optB88-vdW//rev-vdW-DF2 gives the surface reaction Si3H8* → SiH3SiH2SiH2* + H* on the silicon-terminated (111) face of C54-phase TiSi2 at an initial C6H6 coverage of 1.7 per nm² (in-plane cell area 1.82 nm²) (remark: the same calculation in rev-vdW-DF2 missed its lab check on clean surfaces' barriers; the saddle is mainly another motion than the bond's breaking) an energy of the transition state relative to the gas-phase reactant of -0.89 eV.
RPBE//rev-vdW-DF2 gives CH3CH2OH* dissociation to CH2CH2OH* + H* on C6H6/Mo(110) with 1.7 C6H6 species/nm² (in-plane cell area 1.75 nm²) (remark: not checked against measurements) a reaction energy (each species adsorbed separately) of -0.18 eV.
spin-polarized r²SCAN+rVV10 on geometries relaxed without spin gives a hexagonal wurtzite Al0.86Sc0.14N(0001) slab between the Nb-terminated (111) surfaces of two NbN electrodes shorted together (8-cation-layer film, minority cations ordered in zigzag chains, NaCl-type NbN electrodes strained to the film's lattice, monodomain, sharp interfaces) (remark: the same calculation in r2SCAN+rVV10 missed its lab check; includes any change in the interface's bonding) a change in the electron barrier on polarization switching (pointing away from the electrode minus toward it) of -1.02 eV.
r2SCAN meta-GGA gives F interstitial migration in Ta5N6 in P63/mcm (highest saddle point on the [001] migration path, F adjacent to 3 Ta and 6 N) (remark: the real crystal is probably full of vacancies, unlike this ideal one) a Bader charge of F of -0.72 e and a Bader volume of F of 6.8 Å³.
r²SCAN ΔSCF on r²SCAN+rVV10 geometries predicts that an N atom (in C8H21N2Si; bonded to H, C and Si, and to Cu of the surface) of reacted SiH2(NHtBu)2 (split into C8H21N2Si (on Cu and O) and OH (with O from the slab, with no bond to the surface)) on bare Cu2O (111) substrate (adsorption density 0.81 nm⁻²) (remark: its lab check passed, but had no case like this; another termination may be more stable; the surface is metastable, as it has a lower form; includes a rearrangement of the slab; other products may be lower) has a core-level N 1s binding energy (from the vacuum level of the adsorbate-free surface, calibrated to one measured line) of 404.54 eV.
HSE06 on r²SCAN geometries predicts that an O atom (neighbours Ga at 1.84 Å (which has 4 O), Ga at 1.85 Å (3 O), Zn at 1.94 Å (4 O); 5.02 Å from the defect) at an O vacancy holding one H (charge 0; as H on metal; the missing O was bonded to 2 In and 2 Zn; nearest metals Zn at 1.8 Å, In at 2.1 Å, Zn at 2.5 Å, In at 2.5 Å and Zn at 3.7 Å) in amorphous indium gallium zinc oxide with an atomic ratio of In:Ga:Zn = 3:1:1 (remark: not checked against measurements; a learned potential made the glass; it may ionize in a larger cell; this form is never the stable one in HSE06) has an isotropic ¹⁷O hyperfine coupling of -97.0 MHz, a principal ¹⁷O hyperfine value (smallest in size) of -88.0 MHz, a principal ¹⁷O hyperfine value (middle in size) of -88.0 MHz and a principal ¹⁷O hyperfine value (largest in size) of -114 MHz.
DFT (PBEsol) predicts that the band of the Si-O stretch of O bonded to three Hf and Si (mixed with the Hf-O stretch of O bonded to Hf and Si; one mode per cell) at the reacting site after the step O-H* + Si(nPr)Cl3 → O-Si(nPr)Cl2* + HCl on hydroxylated monoclinic HfO2(-111), with 2.3 terminal OH and 2.3 bridging OH per nm² (1.3 nm² cell) (remark: such values missed their lab check in r2SCAN+rVV10; the product may have lower forms) has a harmonic wavenumber of 574 cm-1.
r²SCAN+rVV10 gives a cluster of 3 Ni atoms on bare CoSi2(111) ending in Si-Co-Si (minimum-energy surface-parallel geometry) (remark: the flat form isn't level) a shortest Ni-Ni distance within the cluster of 2.51 Å, a shortest distance to a surface Si atom of 2.24 Å, a net Bader charge on the cluster of -0.60 e, a net Hirshfeld spin moment on the cluster of 0.9 μB and an adhesion energy against the free cluster frozen in this shape (positive if bound) of 12.07 eV.